| crystal | system | functional | remark | theoretical doped-minus-undoped band gap difference using the host-like band edges [eV] |
|---|---|---|---|---|
| MgZnO$_2$:Si (Pmc2₁, No. 26) with Si substituting for 3.12% of the Mg (6.6×10²⁰ cm⁻³) | ordered alloy, periodically repeated neutral dopants, lattice constants fixed at the undoped r2SCAN values, no SOC | r2SCAN | the same calculation in HSE06 missed its lab check | -0.110 |
| MoSe$_2$ (2H polytype, P63/mmc) containing 6.7×10²⁰ W atoms per cm³ on 4.17% of its Mo lattice sites | bulk layered host at its undoped r2SCAN+rVV10 lattice constants, regularly spaced neutral dopants, without spin-orbit effects | TASK on r²SCAN+rVV10 geometries | the same calculation in HSE06 missed its lab check | 0.003 |
| aluminum-doped α-Ga$_2$O$_3$, R-3c, with Al substituting for 1.56% of the Ga atoms (6.5×10²⁰ /cm³) | periodically repeated neutral dopants, lattice constants fixed at the undoped r2SCAN values, no SOC | LAK on r²SCAN geometries | the same calculation in HSE06 missed its lab check | 0.013 |
| MgZnO$_2$:W (Pmc2₁, No. 26) with W substituting for 3.12% of the Mg (6.6×10²⁰ cm⁻³) | ordered-alloy crystal, periodically repeated neutral dopant, fixed undoped r2SCAN cell, mirror-only (m) site, no spin–orbit coupling | LAK on r²SCAN geometries | the same calculation in HSE06 missed its lab check; another form is close in energy, and other methods may prefer it | 0.093 |
| BAs (F-43m) at 3.12% Sn occupancy of the B site (1.1×10²¹ Sn atoms per cm³) | periodically repeated neutral dopants, lattice constants fixed at the undoped r2SCAN values, no SOC | TASK on r²SCAN geometries | the same calculation in HSE06 missed its lab check | -0.131 |
| GaAlAs2 (P-4m2) with Si on 3.12% of the Ga sites (3.4×10²⁰ cm⁻³) | ordered alloy, periodic array of neutral dopants, at the undoped r2SCAN lattice, no spin-orbit coupling | TASK on r²SCAN geometries | the same calculation in HSE06 missed its lab check | -0.051 |
| ZnO (P63mc) with V on 6.25% of the Zn sites (2.6×10²¹ cm⁻³) | periodic array of neutral dopants, at the undoped r2SCAN lattice, no spin-orbit coupling | r2SCAN | the same calculation in HSE06 missed its lab check | 0.031 |
| GaP (F-43m) at 6.25% Ge occupancy of the P site (1.5×10²¹ Ge atoms per cm³) | periodically repeated neutral dopants, lattice constants fixed at the undoped r2SCAN values, no SOC | HSE06 on r²SCAN geometries | this method missed its lab check | -0.268 |
| F-43m ZnTe containing 2.8×10²⁰ cm⁻³ of Al_Zn defects (1.56% of Zn sites) | regular array of uncharged dopant atoms, r2SCAN+rVV10-optimized cell of the undoped host, spin-orbit effects omitted | r2SCAN | the same calculation in HSE06 missed its lab check | -0.018 |
| H-doped cubic SrTiO$_3$ (Pm-3m) with 2.08% of the O sites substituted (1.0×10²¹ cm⁻³) | periodically repeated neutral dopants, lattice constants fixed at the undoped r2SCAN values, no SOC | TASK on r²SCAN geometries | the same calculation in HSE06 missed its lab check | 0.162 |
| F-43m AlP containing 3.8×10²⁰ cm⁻³ of Ge_Al defects (1.56% of Al sites) | periodically repeated neutral dopants, lattice constants fixed at the undoped r2SCAN values, no SOC | r2SCAN | the same calculation in HSE06 missed its lab check; its carriers are neither clearly free nor bound | -0.008 |
| GaP (F-43m) with Zn on 6.25% of the Ga sites (1.5×10²¹ cm⁻³) | periodic array of neutral dopants, at the undoped r2SCAN lattice, no spin-orbit coupling | LAK on r²SCAN geometries | the same calculation in HSE06 missed its lab check | -0.031 |
| Zn$_2$SnO$_4$ (P$_{4122}$) with a 1.56% Cl fraction on the O sublattice (7.7×10²⁰ cm⁻³) | periodic array of neutral dopants, site beside 3 Zn and 1 Sn, at the undoped r2SCAN lattice, no spin-orbit coupling | LAK on r²SCAN geometries | the same calculation in HSE06 missed its lab check | 0.025 |